Calculated properties

According to GGA-PBEsol, a (001) slab of YNiAu in P21/c (6.8 Å thick layer) has a vacuum work function of 3.91 eV.

At the HSE06 hybrid DFT level, B5P2AsBi2 in P1 shows a direction-averaged hole mass m_h (harmonic mean) of 0.350 m_e, a G_VRH of 117.7 GPa, a Hill Young's modulus E_H of 271.1 GPa, a Hill-averaged Poisson ratio of 0.151, an aggregate compressional wave velocity V_P of 6.494 km s⁻¹ and a transverse acoustic velocity v_T in polycrystalline form of 4.163 km s⁻¹.

At the HSE06 hybrid DFT level, Zr2TiV6Mn3 in Immm shows a calculated E_g of 0.00 eV.

At the rVV10 level, a Se dopant on a Cl site (SeCl) in ReCl2Br2 in Immm (1 in every 12 substituted) shows a total spin moment per cell of 1 μ_B and a largest local magnetic moment (spin contribution) of 0.852 μ_B.

At the r2SCAN+SOC level, TiSnS3Se in Imm2 shows a DOS within ~0.4 eV of E_F of 0.145 states/eV per atom.

According to GGA-PBEsol, PbSnSTe in P21/m has a volume per atom of 28.2 Å³/atom.

According to GGA-PBEsol, the (100) surface of Nb2Pd in Fmmm (7.2 Å film) has a surface energy σ of 2.59 J/m².

According to GGA-PBEsol, MnFe3Co2 in Cmmm has a net magnetization of 2.13 Bohr magnetons per atom.

At the HSE06 hybrid DFT level, Be substituting for Si in β-Sr2SiO4 in P21/c (1 in 4) shows a calculated largest gap near E_F of 3.497 eV, a calculated ε(lowest unoccupied) − ε(highest occupied) of 2.563 eV, a total spin moment per cell of 2 μ_B and a largest local magnetic moment (spin contribution) of 0.613 μ_B.

According to r2SCAN+D3(BJ)-ATM, a (110) slab of Pd5Sn2 in Ibam (11.5 Å thick layer) has a DOS within ~0.2 eV of E_F of 0.430 states/eV per atom.

According to r2SCAN meta-GGA, a neutral missing As atom (VAs) (4-fold site) in Al3B3P4As2 in Cm (supercell size: 48 atoms) has a total spin moment per cell of 1 μ_B and a largest local magnetic moment (spin contribution) of 0.313 μ_B.

According to r2SCAN+rVV10, TiW4 in I4/m has a ΔE_f of -0.07 eV atom⁻¹.

According to HSE06 hybrid DFT, BiAsS3 in Pnma has a calculated E_g of 1.59 eV.

According to SevenNet-0 (machine-learned potential), a neutral missing Mo atom (VMo) in NbMoNi2Al4 in P-4m2 (vs. pure elements, 32 atoms/cell) has a formation energy E_f of 0.39 eV.

At the HISS level, K2NiBr5 in I4mm (remark: doubtful) shows a calculated largest gap near E_F of 1.716 eV.

At the AM05+SOC level, a Sb dopant on a Fe site (SbFe) in L12 FePd3 (25% Sb substitution) shows a DOS within ~0.4 eV of E_F of 1.000 states/eV per atom, a total spin moment per cell of 12.7 μ_B, a largest local magnetic moment (spin contribution) of 3.269 μ_B and a largest magnitude of the atomic orbital moment μ_L of 0.080 μ_B.

According to AM05, Cd substituting for Sb in RbLi2SbBr6 in R-3 (1 in 4) has a substitution energy E_sub of 0.54 eV.

At the DFT-LDA level, MgHf2C in R-3m shows a DOS within ~0.4 eV of E_F of 0.472 states/eV per atom.

At the r2SCAN meta-GGA level, a N dopant on an O site (NO) (3-fold site) in Na2BiSbO4 in C2 (1 in every 16 substituted) shows a total spin moment per cell of 1 μ_B and a largest local magnetic moment (spin contribution) of 0.313 μ_B.

At the r2SCAN meta-GGA level, a (100) slab of NpPd2Ge2 in I4/mmm (8.2 Å thick layer) (remark: doubtful) shows a DOS within ~0.2 eV of E_F of 0.693 states/eV per atom.

At the optPBE-vdW level, a (100) slab of Y2Cu2Ga in C2/c (9.1 Å thick layer) shows a DOS within ~0.2 eV of E_F of 0.921 states/eV per atom.

According to mBEEF, Sc2VAsO8 in I-4m2 has a ΔE_f of -2.84 eV atom⁻¹.

At the GGA-PBEsol level, a neutral missing Au atom (VAu) (12-fold site) in NiAu3 in P4/mmm (32-site supercell, μ_Au at the Au-rich limit) shows a formation energy E_f of 0.80 eV.

At the HISS level, a (001) slab of indium niobate in C2/m (13.3 Å thick layer) shows a calculated lowest direct band-gap energy E_dir of 5.737 eV.